Simulation summary

| Compound | Method | Remark | Minimum energy thermochemically required for the reaction at 0 K [eV] |
|---|---|---|---|
| dissociative (e,2e) reaction of gas-phase MgH(NiPr₂) leading to atomic H and rearranged Mg(NiPr₂)⁺ | CCSD(T)//ωB97X-D3(BJ) | not checked against measurements | 9.46 |
| gas-phase dissociative ionization e⁻ + LaCl2(NEt2) → LaCl(NEt2)⁺ (rearranged) + Cl + 2 e⁻ | PBE0-D3(BJ)//ωB97X-D3(BJ) | not checked against measurements | 10.29 |
| the gas-phase dissociative electron attachment e⁻ + Hf(NMe2)3(OSiH3) → Hf(NMe2)2(OSiH3)⁻ + NMe2 | PBE0-D3(BJ)//ωB97X-D3(BJ) | not checked against measurements | 3.63 |
| formation of the C₂H₄⁺/Cr(CO)₅⁻ ion pair in electron collisions with free Cr(C₂H₄)(CO)₅ molecules | PBE0-D3(BJ)//ωB97X-D3(BJ) | not checked against measurements | 9.17 |